Computed values

When AlCu$_{3}$ (I4/mmm) is calculated with DFT (r2SCAN), the g(E$_{F}$) is 0.31 per eV per atom.
We ran r²SCAN+rVV10 on Ba$_{3}$La$_{2}$Te$_{6}$Y (C2/m) and found that its g(E$_{F}$) is 0.50 per eV per atom.
We ran r²SCAN+rVV10 on LaPd$_{2}$Sb$_{2}$Sr (P$\bar{3}$m1) and found that its g(E$_{F}$) is 0.26 per eV per atom.
When Al$_{2}$Ge$_{2}$Y (P$\bar{3}$m1) is calculated with DFT (r2SCAN), the g(E$_{F}$) is 0.29 per eV per atom.